Computed values

We ran r2SCAN on Cm2O2(CN2) [P-3m1] and found that its bulk modulus B_0 is 115 GPa.
When MnOsIrGa [F-43m] is calculated with r2SCAN, the formation enthalpy is -0.3 eV/atom.
When Cs2NaP7 [P1] is calculated with r2SCAN, the ion-clamped dielectric constant (r²SCAN) is 3.81.
We ran PBE on CaBe2Ge2-type NdNi2As2 and found that its bulk modulus B_0 is 119 GPa.